First-principles data

PBE+U predicts that triclinic nickel(II) metavanadate has an enthalpy of formation of -2.09 eV per atom.

PBE+D3(BJ) gives MoNbSe4 in P-6m2 an enthalpy of formation of -0.76 eV per atom.

SevenNet-0 (machine-learned potential) gives V4CN3 in Cmmm, No. 65 (remark: doubtful: it relaxed to a cell whose proportions differ from the given one's by over 8%) an enthalpy of formation of -0.89 eV per atom.

In the lab, GeTe (R3m) shows a formation enthalpy of -7.8 kcal/mol (298 K). PBE predicts that germanium monotelluride (GeTe) in F-43m, No. 216 has an enthalpy of formation of 0.14 eV per atom.